DFT results

crystal; system; functional; remark; result
C2H4(ads) on TiN(100) with N/Ti termination; -; detailed balance with unit sticking on rev-vdW-DF2; this method missed its lab check on binding energies; "log10(kd/s⁻¹) for desorption at 200 °C 11.3; log10(kd/s⁻¹) for desorption at 300 °C 11.9; log10(kd/s⁻¹) for desorption at 400 °C 12.3"
model 2 of an amorphous SiO2 film on amorphous InGaZnO4; "O atom (bonded to 2 Si at 1.59 to 1.63 Å with an angle of 132°; 4.6 Å into the amorphous SiO2 from the interface) in a stack"; HSE06 ΔSCF; "atoms' shifts narrowly missed their lab check; one small model of the interface; includes this model's interface dipole"; O 1s core-electron binding energy shift (ΔCEBE), with the a-InGaZnO4 interior average set to zero 2.00 eV